Cs2TeSeO8 [I-4m2] by DFT (PBEsol) (remark: doubtful: the cell and its end members may not have kept one structure) => energy relative to the composition-weighted average of CsSeO4 and CsTeO4 in their I41/amd forms 0.740 meV atom⁻¹